{"formula": "SiO2 in a low-density amorphous state", "case": "one CO2 molecule, at the bottleneck of one simulation cell, in a ring of 9 Si and 9 O, centered 2.81 Å from the nearest atom of the unperturbed glass, shortest O–O contact 2.72 Å", "xc": "rev-vdW-DF2 on r2SCAN+rVV10 geometries", "remark": "not checked against measurements; the glass is a bond-switching model", "gas permeation barrier, taken as the maximum insertion energy along the easiest path through the glass with respect to the free gas [eV]": -0.16, "energy barrier for diffusion along the easiest path through the glass (highest point minus lowest-energy site) [eV]": 0.22}